Computed values

ferroelectric orthorhombic hafnium(IV) oxide, Si at the Hf position adjacent to Al at the Hf position, charge 0, spin 1/2, about C1 symmetry, nucleus: Hf with 7 O at 2.05 to 2.41 Å, 2.41 Å from the atom with the most spin | HSE06 (remark: a lower, rearranged state exists; the electron may be partly the host's own; the isotropic part lacks core polarization) | hafnium-177 hyperfine interaction tensor eigenvalue closest to zero -8.83 MHz | ¹⁷⁷Hf A-tensor eigenvalue of intermediate magnitude -9.07 MHz | largest-magnitude principal value of the ¹⁷⁷Hf hyperfine tensor -10.4 MHz
polar orthorhombic HfO2 with Ti substituting for 6.25% of the cations, (111) film, -2% biaxial strain, Hf30Ti2O64 SQS cell, homogeneous polarization switching with polar and spacer layers interchanged | HSE06 on r2SCAN+rVV10 geometries (remark: not checked against measurements) | energy barrier for polarization reversal 38.9 meV per formula unit
aqueous-phase H3O⁺-promoted hydrolysis of the Si–O linkage in Si(OH)3-OH, 2 extra explicit H2O, [etchant] = 1 M, associative pathway | LC-ωPBE-D3(BJ)/SMD//B3LYP-D4 (remark: this method missed its lab check; the change with temperature is unreliable; probably too high, as the hydronium must stay beside the bond) | log10 of the per-bond transition state theory rate in s⁻¹ at 80 °C in 1 M etchant 2.8 | log10 of the per-bond transition state theory rate in s⁻¹ at 160 °C in 1 M etchant 3.1
interstitial H near the Al2O3/In-terminated InAs(001) interface, 4.5 Å into the amorphous Al2O3 from interface 2, the lower cation-terminated (001) face of InAs against Al2O3, bonded to 1 O at charge +1, bonded to 2 Al at charge -1 | TASK (remark: one site in one model; one charge is only metastable; includes a wider rearrangement of the stack; not converged with the cell's size; its depth differs with its charge; the same calculation in HSE06 missed its lab check) | thermodynamic charge transition level ε(+1/-1) referenced to the InAs valence band maximum 1.58 eV
Si substituting for Cu at the Σ5 (210)[001] symmetric tilt grain boundary in fcc Cu, one Si atom per 0.14 nm² of boundary, pulled along its normal at 0 K with the lateral lattice held, 30-site bicrystal 3.6 Å across at its narrowest with boundaries 12 Å apart, strain counted from the clean bicrystal's length, tension positive | PBEsol | normal stress under 16.5% tensile strain 19.1 GPa
α-cristobalite SiO2(101) with 4.9 single silanols per nm², reaction O-Ni(acac)* + H2 → O-NiH* + Hacac (co-reactant's ligand exchange; following O-H* + Ni(acac)2 → O-Ni(acac)* + Hacac; the grafted Ni is bonded to one O and one OH of the surface), 1.63 nm² cell | transition-state theory on ωB97M-V//r2SCAN+rVV10 (remark: r2SCAN+rVV10 missed its lab check on barriers; the products lie above the transition state) | log10 of the reaction rate per free site in s⁻¹ from the gas at 1 Torr and 100 °C -16.6 | log10 of the reaction rate per free site in s⁻¹ from the gas at 1 Torr and 200 °C -12.4 | log10 of the reaction rate per free site in s⁻¹ from the gas at 1 Torr and 300 °C -9.6 | log10 of the reaction rate per free site in s⁻¹ from the gas at 1 Torr and 400 °C -7.7
4H-carborundum, Ag at the Si position, 4H host, h site of the Si sublattice, 0 charge state, spin-3/2, near-C3v symmetry | DD-PBE0 on HSE06 geometries | total spin-up minus spin-down population of the Ag atoms 0.47 electrons | total spin-up minus spin-down population of the C atoms 2.30 electrons | total spin-up minus spin-down population of the Si atoms 0.22 electrons
atomic nitrogen adsorbed as a layer on Si/Ti-terminated Ti5Si3(0001), slab cell with a surface area of 1.44 nm² | RPBE//rev-vdW-DF2 (remark: not checked against measurements; the surface itself rearranges) | integral formation energy per adsorbate at 8.3 nm⁻², referred to gaseous N2 -1.52 eV | integral formation energy per adsorbate at 18.8 nm⁻², referred to gaseous N2 -0.91 eV
near-interfacial C_i defect in the SiO2-on-4H-SiC(11-20) structure, in a-SiO2, 2.5 Å from interface 2, bonded to 2 O + 1 Si for q = +2 and 2 O + 1 Si for q = -2 | r2SCAN (remark: one site in one model; shallow levels aren't counted; includes a wider rearrangement of the stack; its rebonding leaves an atom further out short of a bond; the defect moves or rebonds away from this site) | favored charge state with the Fermi energy at the 4H-SiC VBM 1 e | lowest-formation-energy charge state at the 4H-SiC conduction band minimum -1 e
diffusion of Si along the fcc Rh Σ5 (310)[001] symmetric tilt GB | RPBE (remark: the same calculation in r2SCAN missed its lab check) | migration energy of the substitutional silicon–rhodium vacancy complex along [001] 0.75 eV | migration energy of the substitutional silicon–rhodium vacancy complex along [1-30] 0.86 eV
gas-phase dissociative electron attachment e⁻ + BBr3(NHMe2) → BBr2(NHMe2)⁻ + Br | r2SCAN-D4//ωB97X-D3(BJ) (remark: not checked against measurements) | 0 K thermochemical limit for the reaction 3.72 eV
zincblende gallium monoarsenide (F-43m), Bi at the Ga position, lowest-energy configuration for each charge state | HSE06 | elastic dipole P at charge 0, with P_ij = P δ_ij (positive for expansion of the host) 10.6 eV
an O vacancy near the interface of amorphous ZrO2 on amorphous SiO2, 0.3 Å into the amorphous ZrO2 from interface 1 | HSE06 (remark: one site in one model; shallow levels aren't counted; a lower structure may be missing) | stable charge state at the a-ZrO2 VBM 2 e | stable charge state with the Fermi level at the conduction band minimum of a-ZrO2 -2 e
Ti substituted at the Nb position in non-crystalline Ni60Nb40, mean value over the sites sampled | RPBE on r2SCAN geometries (remark: the same calculation in r2SCAN missed its lab check; a learned potential made the glass; only 2 sites gave a value; sites were chosen for an easy hop of the host's atom) | difference in vacancy-mediated diffusion activation energy from Nb self-diffusion, taken as barrier difference less vacancy binding energy -0.27 eV
Ga-Zn-O in the amorphous phase (Ga:Zn at. ratio 2:1), O atom (bonded to 2 Ga and 1 Zn; to 2 Ga and 2 Zn without the defect; 2.52 Å from the defect) at interstitial H (charge -1; as H on metal; nearest metals Ga at 1.6 Å, Zn at 1.8 Å, Ga at 3.0 Å, Ga at 3.1 Å and Ga at 3.2 Å) | LAK on r2SCAN geometries (remark: such values missed their lab check; a learned potential made the glass; usually not the lowest form at this charge; includes a lasting rearrangement of the glass) | C_Q (e²qQ/h) of ¹⁷O 3.47 MHz
GaN (gallium mononitride) (P63mc), Li_Ga at an a-type edge threading dislocation, Burgers vector 1/3⟨11-20⟩, line along [0001], glide plane (1-100), core structure: 5/7 ring, one defect per 10.4 Å of line | r2SCAN (remark: this method missed its lab check in Si) | binding energy of the defect to the dislocation, positive for attraction, Fermi level 51% of the way from VBM to CBM, charge state 0 at the core vs -2 in the bulk 2.54 eV | binding energy to the dislocation in charge state 0 (positive = attractive) 3.99 eV | binding energy to the dislocation in charge state -2 (positive = attractive) 0.97 eV